At the HSE06 level, the C_O–S_O pair in monoclinic gallium oxide (remark: at or just beyond a band edge in HSE06) shows a transition level ε(0/2-) measured from the VBM of 4.42 eV and a transition level ε(0/2-) measured down from the CBM of -0.23 eV.
According to r²SCAN with HSE06 band edges, the point defect Te_i in BaTe4O9 (space group #15) (remark: further charges may be stable) has a transition level ε(4+/2+) measured from the VBM of 1.06 eV, a transition level ε(4+/2+) measured down from the CBM of 3.23 eV, a transition level ε(2+/+) measured from the VBM of 1.61 eV, a transition level ε(2+/+) measured down from the CBM of 2.69 eV, a transition level ε(+/0) measured from the VBM of 1.74 eV and a transition level ε(+/0) measured down from the CBM of 2.56 eV.